First-principles data

| Crystal | Space group | System | observed | Method | Remark | Result |
|---|---|---|---|---|---|---|
| Hf2NbBi | P4/mmm | - | - | DFT-HSE06 | - | density of states within about 0.2 eV of the Fermi level 0.495 states/eV per atom; mean Fermi velocity 5.309 10⁵ m/s; shear modulus (Hill average) 66.79 GPa; Young's modulus (Hill average) 170.3 GPa; elastic constant C11 205.8 GPa; elastic constant C12 97.94 GPa |
| trigonal BaCo2F6 | P-31m, no. 162 | +2.4% [11-20] uniaxial strain | - | MACE-MPA-0 (machine-learned potential) | - | volume 16.7 Å³ per atom |
| rhombohedral Ge3Si | R3m, no. 160 | +1% (0001) biaxial strain | - | GW (G₀W₀@HSE06) | - | calculated smallest direct gap 1.050 eV |
| Cu2CdSiSTeSe2 | Cm | - | - | PET-OMat-S (machine-learned potential) | - | shear modulus (Hill average) 23.59 GPa; Young's modulus (Hill average) 62.39 GPa; highest zone-centre vibration of the computed cell 432.6 cm⁻¹; energy of mixing from Cu2CdSiSTe3 and Cu2CdSiSSe3 in the Cm structure 4.985 meV/atom; Poisson's ratio (Hill average) 0.322; longitudinal speed of sound in a polycrystal 4.160 km/s |
| orthorhombic InGa3P2As2 | Amm2, no. 38 | - | - | DFT-r2SCAN | without LO-TO splitting | highest zone-center phonon 347 cm⁻¹ |
| monoclinic Sc2InAlN4 | C2/m, no. 12 | - | - | PET-MAD-S 1.6 (machine-learned potential) | - | formation energy -1.39 eV per atom |
| orthorhombic Al4CS4 | Cmc2_1, no. 36 | - | - | DFT-PBEsol | - | calculated band gap 2.42 eV |
| FrCs4HBr4 | I4/m | +3% uniaxial strain along [100] | - | DD-r2SCANH+SOC | - | calculated smallest direct gap 5.844 eV |
| tetragonal Zr2InAl | P4/mmm, no. 123 | - | - | SG4 | without LO-TO splitting | highest zone-center phonon 307 cm⁻¹ |
| tetragonal CoRuPd4Al6 | I4/mmm, no. 139 | - | - | WC | - | density of states within about 0.4 eV of the Fermi level 0.331 states/eV per atom |
| monoclinic ScGaAl2N4 | Pm, no. 6 | - | - | MGGAC | - | hole mass (harmonic mean over directions) 2.856 m_e |
| orthorhombic IrWO5 | Amm2, no. 38 | - | - | DFT-r2SCAN | - | lowest optical phonon at the zone centre (negative if imaginary) 81.30 cm⁻¹ |
| trigonal Rh2In2Sn | P-3m1, no. 164 | -3% (0001) biaxial strain | - | HSEsol | - | volume 17.9 Å³ per atom |
| rhombohedral In2ScGaN4 | R3m, no. 160 | - | - | DFT-PBEsol | - | density 7.267 g/cm³; mean distance to the nearest neighbour 2.236 Å; lattice constant a 3.198 Å; lattice constant c 30.99 Å; mean distance from the In site to its 6 nearest neighbours 2.302 Å |
| NaAgF2 | P21/m | - | - | DFT-PBEsol | doubtful | mean electronic relative permittivity 3.364; long-wavelength refractive index (mean over directions) 1.834 |
| tetragonal beryllium selenide | P4_2/mnm, no. 136 | - | - | DFT-HSE06 | - | volume 17.9 Å³ per atom |
| orthorhombic Rh4AgLi | Pmmm, no. 47 | - | - | DFT-PBEsol | - | lowest optical phonon at the zone centre (negative if imaginary) 76.90 cm⁻¹ |
| rhombohedral Rb3YI6 | R-3, no. 148 | - | - | DFT-HSE06 | - | calculated band gap 4.64 eV |
| yuanjiangite (AuSn) | - | - | a = 4.323, c = 5.523 Å (NiAs (B8) type, powder, X-ray diffraction), density = 11.6 g/cm³ (NiAs type) | DFT-r2SCAN | - | lattice constant a 4.359 Å; lattice constant c 5.600 Å; density 11.38 g/cm³; mean distance to the nearest neighbour 2.840 Å; shortest distance from Au to another atom 2.800 Å |
| B4N2PAs | Pmm2 | - | - | PET-MAD-S 1.6 (machine-learned potential) | without LO-TO splitting | highest zone-center phonon 972 cm⁻¹ |
| monoclinic CsLiCd3O4 | Cm, no. 8 | - | - | DFT-PBEsol | - | formation energy -1.23 eV per atom |
| Ti5Te | Cmmm | at 4 GPa | - | DFT (LDA) | - | density of states within about 0.2 eV of the Fermi level 1.327 states/eV per atom |
| rhombohedral Ga3AlBN5 | R3m, no. 160 | - | - | rev-vdW-DF2 | - | electron effective mass 0.26 electron masses |
| tetragonal Ga5NAs4 | I-4, no. 82 | - | - | MACE-MPA-0 (machine-learned potential) | - | volume 20.8 Å³ per atom |